| formula | space group | system | method | remark | highest zone-center phonon [cm⁻¹] |
|---|---|---|---|---|---|
| CuPS3 | P42/mnm | +3.6% uniaxial strain along [001] | DFT (PBEsol) | without LO-TO splitting | 554 |